CaCrF5 (space group C2/c) / r2SCAN+U / electrons per atom (filled shells, Cr 3d): 3.8 / band centre from the valence band top (filled shells, Cr 3d): -2.19 eV / electrons per atom (filled shells, F 2p): 5.7 / band centre from the valence band top (filled shells, F 2p): -3.63 eV
AgInGaSn (space group Pmm2, #25) / r²SCAN / states at the Fermi level per eV per atom of its element (Sn 5p): 0.36